Si–O bond cleavage in SiH$_2$(OSiH$_3$)–OSiH$_3$ (hydrogen silsesquioxane cluster model) by F⁻ in aqueous solution, associative pathway, 3 additional explicit waters, etchant concentration 1 mol/L | DLPNO-CCSD(T)/CBS//B3LYP-D4 plus ωB97M-V/SMD solvation (remark: this method missed its lab check; the change with temperature is unreliable; rough, as its top isn't a saddle) | base-10 logarithm of the per-bond Eyring rate in s⁻¹ at 80 °C and an etchant concentration of 1 mol L⁻¹ -6.9
aqueous cleavage of the B-O bond of [B(OH)F2-OSiH3]⁻ (a cluster model of borosilicate glass) by acid hydrolysis with H3O⁺, 3 more waters included explicitly, 1 mol dm⁻³ etchant, proceeds dissociatively | LC-ωPBE-D3(BJ)/SMD//B3LYP-D4 (remark: this method missed its lab check; the change with temperature is unreliable; rough, as its top isn't a saddle) | base-10 logarithm of the per-bond Eyring rate in s⁻¹ at 80 °C and an etchant concentration of 1 mol L⁻¹ 1.8 | base-10 logarithm of the per-bond Eyring rate in s⁻¹ at 160 °C and an etchant concentration of 1 mol L⁻¹ 2.2
aqueous cleavage of the Ti-N bond of Ti(OOH)(OH)2-NHTi(OH)3 (a cluster model of titanium nitride in peroxide) by water, neat H₂O, hydrolytic route, 3 added explicit H₂O | LC-ωPBE-D3(BJ)/SMD//B3LYP-D4 (remark: this method missed its lab check; the change with temperature is unreliable; the metal has fewer neighbors than in many solids, so may react far more easily than its film; the metal may hold too few waters; ωB97M-V's barriers on metals are below measured ones; forms with a further bridge, which can be much lower, were left out) | log10 of the reaction rate per bond in 1/s from the Eyring equation for pure water at 80 °C 8.4 | log10 of the reaction rate per bond in 1/s from the Eyring equation for pure water at 160 °C 7.6
aqueous cleavage of the Ge-N bond of Ge(OH)3-NHGeH3 (a cluster model of germanium oxynitride) by acid hydrolysis with H3O⁺, associative pathway, 3 additional explicit waters, etchant concentration 1 mol/L | r2SCAN-D4/SMD//B3LYP-D4 (remark: this method missed its lab check; the change with temperature is unreliable) | base-10 logarithm of the per-bond Eyring rate in s⁻¹ at 80 °C and an etchant concentration of 1 mol L⁻¹ 6.6 | base-10 logarithm of the per-bond Eyring rate in s⁻¹ at 160 °C and an etchant concentration of 1 mol L⁻¹ 6.5
aqueous reaction of HF with Si(OH)$_3$–N(SiH$_3$)$_2$ (a molecular model of silicon nitride) to cleave the Si–N linkage, associative pathway, 3 additional explicit waters, etchant concentration 1 mol/L | PBE0-D3(BJ)/SMD//B3LYP-D4 (remark: this method missed its lab check; the change with temperature is unreliable; ωB97M-V's Si-N barriers are far below those from measured etch rates) | base-10 logarithm of the per-bond Eyring rate in s⁻¹ at 80 °C and an etchant concentration of 1 mol L⁻¹ 1.8
breaking of the Si–O bond in the SiO$_2$ model compound Si(OSiH$_3$)$_2$(OH)-OSiH$_3$ by ethanoic acid under aqueous conditions, associative pathway, 3 additional explicit waters, etchant concentration 1 mol/L | PBE0-D3(BJ)/SMD//B3LYP-D4 (remark: this method missed its lab check; the change with temperature is unreliable) | base-10 logarithm of the per-bond Eyring rate in s⁻¹ at 80 °C and an etchant concentration of 1 mol L⁻¹ -0.9
the aqueous cleavage of the Si-O bond of Si(OH)2F-OSi(OH)3 (a cluster model of SiO2) by H3PO4, 3 further explicit waters, etchant at 1 mol/L, associative path | ωB97M-V/C-PCM//B3LYP-D4 (remark: this method missed its lab check; the change with temperature is unreliable) | base-10 logarithm of the per-bond Eyring rate in s⁻¹ at 80 °C and an etchant concentration of 1 mol L⁻¹ 3.2 | base-10 logarithm of the per-bond Eyring rate in s⁻¹ at 160 °C and an etchant concentration of 1 mol L⁻¹ 2.6
oxidation of the Si–Si bond in the silicon cluster model SiH$_2$(OH)–SiH$_2$F by aqueous peracetic acid, extra explicit H2O: 3, etchant: 1 mol/L, reaction type: multistep oxidation | LC-ωPBE-D3(BJ)/SMD//B3LYP-D4 (remark: this method missed its lab check; the change with temperature is unreliable) | base-10 logarithm of the per-bond Eyring rate in s⁻¹ at 80 °C and an etchant concentration of 1 mol L⁻¹ -0.8
the aqueous cleavage of the Si-H bond of Si(SiH3)(OH)2-H (a cluster model of silicon) by OH⁻, 3 further explicit waters, etchant at 1 mol/L, associative path | DLPNO-CCSD(T)/CBS//B3LYP-D4 plus ωB97M-V/SMD solvation (remark: this method missed its lab check; the change with temperature is unreliable) | base-10 logarithm of the per-bond Eyring rate in s⁻¹ at 80 °C and an etchant concentration of 1 mol L⁻¹ 5.5
cleavage of the Si-Si bond in the silicon model cluster SiH$_2$(SiH$_3$)-SiH$_3$ by HF assisted by a second HF in water, 3 extra explicit H2O, [preassociated etchant] = 1 M, direct route, no adduct | LC-ωPBE-D3(BJ)/SMD//B3LYP-D4 (remark: this method missed its lab check; the change with temperature is unreliable) | log10(k$_{Eyring}$/s⁻¹) per bond at 80 °C with 1 mol/L pre-associated etchant -8.5
aqueous cleavage of the Sn-O bond of Sn(OH)3-OIn(OH)2(H2O) (a cluster model of an oxide of In, Ga, Zn or Sn, such as IGZO or ITO) by oxalic acid, 1 M etchant, 3 more waters treated explicitly, bond from the metal to the incoming group forms first | r2SCAN-D4/SMD//B3LYP-D4 (remark: this method missed its lab check; the change with temperature is unreliable; the metal has fewer neighbors than in many solids, so may react far more easily than its film; the metal may hold too few waters; ωB97M-V's barriers on metals are below measured ones; forms with a further bridge, which can be much lower, were left out) | base-10 logarithm of the per-bond Eyring rate in s⁻¹ at 80 °C and an etchant concentration of 1 mol L⁻¹ 2.9
aqueous Si(NH$_2$)$_2$(OH)-OSiH$_3$ + HF + H$_3$O⁺ reaction (Si–O cleavage, silicon oxynitride cluster model), associative mechanism, 3 additional explicit waters, preformed etchant complex at 1 mol/L | r2SCAN-D4/SMD//B3LYP-D4 (remark: this method missed its lab check; the change with temperature is unreliable; probably overstates the barrier, as another protonated group would leave first) | log10(k$_{Eyring}$/s⁻¹) per bond at 80 °C with 1 mol/L pre-associated etchant 7.7